First-principles data

HSE06 predicts that the (100) Ti3Sb surface in No. 140 (10.4 Å slab) (remark: doubtful: it includes the strain energy of another functional's geometry) has a γ_surf of 1.55 J/m².
MACE-MPA-0+D3(BJ) (machine-learned potential) predicts that neutral Va_La in ordered LaCd0.5Zn0.5AsO in No. 115 (32-atom supercell, referenced to the pure elements) has a defect formation energy of 7.99 eV.